Calculated properties

## YNiS3 (Pnma, No. 62)
r²SCAN results
DOS within ~0.4 eV of EF: 0.410 states/eV per atom